Simulation summary

β-germanium(IV) nitride(0001) slab, 4.6 Å slab by PET-OMat-S+D3(BJ) (machine-learned potential) => E_surf 2.28 J/m²
NaCl-type tin(II) selenide(110) slab, 8.4 Å slab by DFT (PBE) (remark: doubtful: it includes the strain energy of another functional's geometry) => E_surf 0.17 J/m²
Al2CS(11-20) slab (space group R3m, rhombohedral), 10.4 Å slab by SevenNet-0 (machine-learned potential) => E_surf 0.88 J/m²
zinc-blende GaP (space group F-43m), (110) surface, 5.8 Å film by PET-OMAD-S (machine-learned potential) => E_surf 0.92 J/m²; vs lab value: surface energy = 1.9 J/m² (zinc-blende, (110) face)
C2InV(11-20) slab (space group R3m, rhombohedral), 6.8 Å slab by PET-OMat-S (machine-learned potential) => E_surf 1.38 J/m²
AuIn4(110) slab (space group Ccce, orthorhombic), 8.6 Å slab by SevenNet-0 (machine-learned potential) => E_surf 0.36 J/m²
Ag2Al5Cu3(010) slab (space group C2/m, monoclinic), 4.1 Å slab by PBE+D3(BJ) (remark: doubtful: it includes the strain energy of another functional's geometry) => E_surf 1.50 J/m²
thallous chloride(001) slab (space group Fm-3m, cubic), 13.1 Å slab by WC (remark: doubtful: it includes the strain energy of another functional's geometry) => E_surf 0.07 J/m²
titanium(II) sulfide(11-20) slab (space group P-6m2, hexagonal), 6.5 Å slab by PET-OMat-S (machine-learned potential) => E_surf 1.43 J/m²
Fe3Sn(0001) slab (space group P6_3/mmc, hexagonal), 4.3 Å slab by MACE-MPA-0 (machine-learned potential) => E_surf 1.28 J/m²
Na2CdPb (space group F-43m), (110) surface, 10.6 Å film by DFT (PBE) => E_surf 0.31 J/m²
ClK2PPb(100) slab (space group Cmmm, orthorhombic), 13.1 Å slab by SCAN (remark: doubtful: it includes the strain energy of another functional's geometry) => E_surf 0.11 J/m²
ordered Al0.2Sc0.8N(100) slab (space group I4/m, tetragonal), 10.4 Å slab by DFT (PBEsol) => E_surf 1.83 J/m²
AlCu3In2O6(100) slab (space group C2/m, monoclinic), 15.2 Å slab by DFT (PBE) (remark: doubtful: it includes the strain energy of another functional's geometry) => E_surf 1.07 J/m²
SnSiO4 (space group Pmn21), (100) surface, 4.4 Å film by DFT (r2SCAN) => E_surf 1.81 J/m²
AlTaO4 (space group C2/m), (100) surface, 17.4 Å film by DFT-LDA (remark: doubtful: it includes the strain energy of another functional's geometry) => E_surf 1.80 J/m²
aluminium arsenide(110) slab, 18.1 Å slab by DFT (PBEsol) => E_surf 0.82 J/m²
rock-salt InN (space group Fm-3m), (001) surface, 4.7 Å film by DFT (PBE) (remark: doubtful: it includes the strain energy of another functional's geometry) => E_surf 0.65 J/m²
CdMnTe2(10-10) slab (space group P-3m1, trigonal), 11.0 Å slab by DFT (PBEsol) (remark: not the ground state; doubtful: it includes the strain energy of another functional's geometry) => E_surf 0.49 J/m²
AsGa4P2Sb(11-20) slab (space group R3m, rhombohedral), 6.1 Å slab by DFT (r2SCAN) => E_surf 0.71 J/m²
GeSiW(100) slab (space group I4mm, tetragonal), 6.5 Å slab by DFT (PBEsol) => E_surf 2.60 J/m²
TiW2(100) slab (space group Fmmm, orthorhombic), 7.8 Å slab by PET-OMAD-S (machine-learned potential) => E_surf 3.32 J/m²
Au3In(100) slab (space group Pmmn, orthorhombic), 7.0 Å slab by DFT (PBEsol) (remark: doubtful: it includes the strain energy of another functional's geometry) => E_surf 1.03 J/m²
CGeSiSn(11-20) slab (space group P3m1, trigonal), 7.5 Å slab by PET-OMAD-S (machine-learned potential) => E_surf 1.00 J/m²
MoP (space group P-6m2), (11-20) surface, 8.0 Å film by WC (remark: doubtful: it includes the strain energy of another functional's geometry) => E_surf 2.69 J/m²
CoIn2Na3O6(010) slab (space group C2/m, monoclinic), 9.4 Å slab by DFT (r2SCAN) => E_surf 1.51 J/m²
ordered Hf0.5Ti0.5Si(010) slab (space group P2_1/m, monoclinic), 7.4 Å slab by DFT (PBE) => E_surf 1.85 J/m²
rock salt lithium bromide(001) slab (space group Fm-3m, cubic), 16.5 Å slab by WC (remark: doubtful: it includes the strain energy of another functional's geometry) => E_surf 0.15 J/m²
Bi2In2Ni3(110) slab (space group C2/m, monoclinic), 4.0 Å slab by DFT (PBE) => E_surf 0.69 J/m²
In2BPSb2 (space group P3m1), (11-20) surface, 8.4 Å film by PET-OMat-S (machine-learned potential) => E_surf 0.29 J/m²
PtRu(11-20) slab (space group P-6m2, hexagonal), 9.6 Å slab by DFT (r2SCAN) => E_surf 2.49 J/m²
ClNOs2P2(010) slab (space group Pc, monoclinic), 16.8 Å slab by DFT (PBE) (remark: doubtful: it includes the strain energy of another functional's geometry) => E_surf 0.09 J/m²